With r²SCAN, we obtain for an interstitial carbon impurity at the asymmetric Σ75 (3 -4 0)/(2 -11 10) grain boundary with 52.2° misorientation in NiAl (CsCl structure) (site 2 of 108, sorted from most to least stable with an ML potential, 0.81 solute atoms nm⁻²) (remark: may depend on the cell's size) a minimum C-Ni distance of 1.96 angstrom and a Voronoi cell volume of the C solute of 8.7 Å^3.